Simulation summary

HSE06 hybrid DFT predicts that InGaSbP in I212121 (remark: doubtful: it includes the strain energy of another functional's geometry) has a ΔE_mix vs. P-4m2 InGaSb2 and P-4m2 InGaP2 of 29.55 meV/atom.